Simulation summary

We ran rSCAN on hexagonal lanthanum oxysulphide (space group #164) (+1.5% biaxial strain in the (0001) plane, other dimensions held) and found that its calculated smallest direct gap is 3.747 eV.